1. reaction CO* → C* + O* on Al-terminated θ-CuAl2(001): RPBE//rev-vdW-DF2 (remark: not checked against measurements) reaction energy relative to isolated adsorbed species, without coadsorbate interactions -2.15 eV
2. reaction Ti(N(CH3)2)2(NH3)Cl2* → Ti(N(CH3)2)2(HCl)(NH2)Cl* on N/Ti-terminated TiN(100): RPBE//rev-vdW-DF2 (remark: this method puts whole depositions too far uphill) reaction energy relative to isolated adsorbed species, without coadsorbate interactions 1.37 eV
3. AlH(CH₃)₂Cl(ads) → Al(CH₃)₂Cl(ads) + H(ads) on Al-terminated RuAl(100): rev-vdW-DF2 (remark: this method puts whole depositions too far uphill) reaction energy relative to isolated adsorbed species, without coadsorbate interactions 0.33 eV
4. elementary step (CH₃)₃CN* → CH₃C(CH₂)(CH₃)N* + H* on Si-terminated MoSi₂(10-11) (hexagonal phase): r2SCAN+rVV10//rev-vdW-DF2 (remark: not checked against measurements) reaction energy relative to isolated adsorbed species, without coadsorbate interactions 0.11 eV
5. the reaction Mo(N(CH3)2)4* → Mo(CH3NCH2)(N(CH3)2)3* + H* on Mo(110) precovered with 9.1 C per nm², 1.75 nm² cell: rev-vdW-DF2 (remark: this method puts whole depositions too far uphill; the surface itself rearranges; the layer rearranges into a lower form than its reference; it may split as it lands; the layer has a lower arrangement that the search missed; may include a further rebuilding of the surface) reaction energy relative to isolated adsorbed species, without coadsorbate interactions -0.65 eV
6. the reaction cyclo[C(CH2CH3)(SiH3)CHCHCHCH]* → (EtCp)* + SiH3* on Si-terminated IrSi(011) (axes b < a < c): RPBE//rev-vdW-DF2 (remark: not checked against measurements) reaction energy relative to isolated adsorbed species, without coadsorbate interactions -1.22 eV
7. cleavage of adsorbed SiCl₃OCH(CH₂N(CH₃)₂)(CH₃) into surface-bound 1-dimethylamino-2-propoxide and SiCl₃ on the nickel-terminated (100) face of delta-Ni₂Si (axes chosen so that b < a < c), dmap: 1-dimethylamino-2-propoxide: optB88-vdW//rev-vdW-DF2 (remark: not checked against measurements) reaction energy relative to isolated adsorbed species, without coadsorbate interactions -0.66 eV
8. Ni(CH₂CHCH₂)₂* → Ni(CH₂CHCH₂)* + CH₂CHCH₂* on Ni(111): optB88-vdW//rev-vdW-DF2 (remark: this method puts whole depositions too far uphill) reaction energy relative to isolated adsorbed species, without coadsorbate interactions -0.21 eV